Calculated properties

Q: What does rSCAN give for trigonal Zn2MgO3 (P3m1, No. 156)?
A: The formation energy per atom is -2.04 eV/atom.

Q: What does DFT-PBEsol give for hexagonal Mo (P6/mmm, No. 191) (remark: without LO-TO splitting)?
A: The highest phonon wavenumber at q = 0 (without LO–TO splitting) is 202 1/cm.

Q: What does DFT-PBEsol give for hexagonal NbHfCSb (P63mc, No. 186)?
A: The room-temperature resistivity is 21.4 μΩ-cm.

Q: What does DFT-r2SCAN give for Sc2InAlN4 (R-3m) (+1.5% biaxial strain in the (0001) plane)?
A: The calculated band gap is 1.78 eV.

Task: estimate the optB86b-vdW result for β-MoZnO4.
Answer: formation energy per atom -2.01 eV/atom
Experimentally, MoZnO4 (P-1) has a formation enthalpy of -1139.7 kJ/mol, or -1.9687 eV/atom.

Q: What does MN12-SX give for rhombohedral Ga6InP5As2 (R3m, No. 160)?
A: The calculated minimum vertical band gap is 1.112 eV.

Task: estimate the DFT-r2SCAN result for 2H-SiC (P63mc, No. 186) (+1.2% uniaxial strain along [1-100]).
Answer: a 3.101 Å, lattice parameter c 5.043 Å, volumetric mass density 3.194 g/cm^3, ⟨dNN⟩ 1.887 Å, shortest Si–neighbor distance in the first coordination shell 1.887 Å and distance from Si to its farthest first-shell neighbor 1.898 Å
When unstrained SiC (2H (wurtzite), P63mc) is measured, a = 3.08, c = 5.05 Å. When unstrained SiC (2H wurtzite, P63mc) is measured, the density is 3.2 g/cm³ (single crystal, X-ray density, X-ray diffraction).

Q: What does DFT-r2SCAN give for tetragonal Pt10RhIr (I4/mmm, No. 139) (-1.5% biaxial strain in the (001) plane) (remark: without LO-TO splitting)?
A: The highest phonon wavenumber at q = 0 (without LO–TO splitting) is 208 1/cm.

Q: What does DFT-PBEsol give for trigonal IrOsSrSe6 (P312, No. 149)?
A: The density of states N(E) averaged over approximately EF ± 0.2 eV is 0.584 states/eV per atom, the isotropic shear modulus μ (Hill approximation) is 19.32 GPa, the Hill Young's modulus EH is 52.57 GPa, the C11 is 133.0 GPa, the C12 is 86.47 GPa and the C13 is 51.08 GPa.

Task: estimate the PET-MAD-S 1.6 (machine-learned potential) result for orthorhombic ordered PbS0.25Se0.75 (Pmmm, No. 47).
Answer: bulk modulus 49 GPa

Q: What does DFT-PBEsol give for orthorhombic ordered HgS0.75Se0.25 (Pmn21, No. 31)?
A: The bulk modulus is 57 GPa.

Task: estimate the DFT-HSE06 result for cubic SnAg7 (Fm-3m, No. 225) (+1.5% biaxial strain in the (111) plane).
Answer: calculated band gap 0.00 eV

Task: estimate the HISS result for tetragonal YLaS2 (P4/mmm, No. 123).
Answer: C13 27.93 GPa, C33 230.7 GPa, C44 26.40 GPa, VRH Poisson's ratio 0.288, longitudinal wave velocity of the polycrystalline aggregate 5.497 km/s and S-wave velocity of the polycrystalline material 2.998 km/s

Q: What does DFT-PBEsol give for trigonal SnSi6C (P3m1, No. 156)?
A: The calculated band gap is 0.00 eV.

Task: estimate the DFT-PBEsol result for Ca2NiPtGa (Imm2) (at 6 GPa).
Answer: lowest ω_opt(Γ) (< 0 if imaginary) 103.9 1/cm

Q: What does DFT-HSE06 give for tetragonal Al2InP3 (I-4m2, No. 119) (-1% biaxial strain in the (001) plane)?
A: The calculated band gap is 2.17 eV.